At the r2SCAN meta-GGA level, K3VO(CO3)(O2)2 in Cm, no. 8 shows an average on-site IFC (K) of 42 N/m, an average on-site IFC (V) of 715 N/m, an average on-site IFC (C) of 899 N/m and an average on-site IFC (O) of 301 N/m. According to r2SCAN+rVV10, SrAg2SnSe2S2 in C2, no. 5 has an average on-site IFC (Ag) of 57 N/m, an average on-site IFC (Sr) of 39 N/m, an average on-site IFC (Sn) of 219 N/m, an average on-site IFC (Se) of 104 N/m and an average on-site IFC (S) of 108 N/m. According to r2SCAN+U, GaZrMoO6 in P4_2nm, no. 102 has an average on-site IFC (Ga) of 227 N/m, an average on-site IFC (Zr) of 311 N/m, an average on-site IFC (Mo) of 474 N/m and an average on-site IFC (O) of 215 N/m. According to r2SCAN meta-GGA, Ag2Cr2TiS6 in P-31m, no. 162 has an average on-site IFC (Ag) of 30 N/m, an average on-site IFC (Cr) of 167 N/m, an average on-site IFC (Ti) of 107 N/m and an average on-site IFC (S) of 128 N/m. At the r2SCAN+rVV10 level, CuGaI4 in I-4, no. 82 shows an average on-site IFC (Cu) of 50 N/m, an average on-site IFC (Ga) of 141 N/m and an average on-site IFC (I) of 75 N/m. According to r2SCAN meta-GGA, francisite-type YCu3O2(SeO3)2Cl has an average on-site IFC (Y) of 172 N/m, an average on-site IFC (Cu) of 212 N/m, an average on-site IFC (Se) of 532 N/m, an average on-site IFC (Cl) of 20 N/m and an average on-site IFC (O) of 235 N/m. At the r2SCAN meta-GGA level, LaNi4Si in Cmmm, no. 65 shows an average on-site IFC (La) of 113 N/m, an average on-site IFC (Ni) of 118 N/m and an average on-site IFC (Si) of 147 N/m. At the r2SCAN meta-GGA level, K3PtH5 in P4/mbm, no. 127 shows an average on-site IFC (K) of 31 N/m, an average on-site IFC (Pt) of 341 N/m and an average on-site IFC (H) of 78 N/m.